Computed values

An ordered monolayer of the phosphonic acid C12H27O3P (R-PO(OH)2 → RPO3* + H2, R = dodecyl) on adsorbate-free Cu(100) surface was studied in BEEF-vdW on rev-vdW-DF2 geometries (remark: this kind of calculation missed its lab check), where its surface density that minimises the energy per adsorbed molecule (3.94, 4.51 and 5.26 compared) equals 3.94 molecules/nm².